First-principles data

FrLuO2 in #194 / GGA-PBEsol / θ_D from elastic constants: 273.9 K
MnCo2Al in Fm-3m, +1.6% biaxial strain in the (001) plane, other dimensions held / PBEsol+DMFT / theoretical electronic band gap: 0.00 eV
ordered Ge0.5Si2.5C in #25, +3.6% [100] uniaxial strain, lateral dimensions fixed / r²SCAN / average nearest-neighbor distance: 2.119 Å / shortest bond length from Si to its first coordination sphere: 1.982 Å / longest Si–neighbour distance in the first coordination sphere: 2.307 Å
NaSc2BiO6 in #146, external pressure of 16 GPa / revPBE0+SOC / cell volume per atom: 11.6 Å³/atom